First-principles data

y-Y2Si2O7 by DFT (r2SCAN) => per cent change in a-axis length for a unit-cell volume change of 1 per cent 0.38, axial strain εb (%) at a volume strain of 1% 0.26, percent c-axis strain at 1% volumetric strain 0.31